First-principles data

RPBE predicts that the complex formed by C in an interstitial position and an Al vacancy defect in cubic Al<sub>3</sub>Lu in Pm-3m (remark: not checked against measurements) has a formation energy relative to the most stable C site in the extreme Al-rich limit, where a native defect has zero formation energy of 1.36 eV, a formation energy relative to the most stable C site in the extreme Lu-rich limit, where a native defect has zero formation energy of 0.53 eV and a formation energy relative to the most stable C site, at the midpoint of the chemical potential range of 0.94 eV.

DFT (r2SCAN) gives the complex formed by C in an interstitial position and an Al vacancy defect in monoclinic Al<sub>8</sub>Mo<sub>3</sub> in C2/m (V_Al(4i) whose nearest Al neighbor lies at 2.68 Å, β = 101°) (remark: not checked against measurements) a formation energy relative to the most stable C site in the extreme Al-rich limit, where a native defect has zero formation energy of 2.48 eV, a formation energy relative to the most stable C site in the extreme Mo-rich limit, where a native defect has zero formation energy of 1.44 eV and a formation energy relative to the most stable C site, at the midpoint of the chemical potential range of 1.96 eV.